DFT results

Compound & Functional & Remark & Diffusion barrier of the Mg_CuV_Cu pair along [310] [eV] & Diffusion barrier of the Mg_CuV_Cu pair along [-130] [eV] \\
\hline
Mg diffusion along the Σ5 (001) twist grain boundary in fcc Cu & GGA-PBEsol & the same calculation in r2SCAN missed its lab check; may depend on the cell's width & 0.65 & 0.89 \\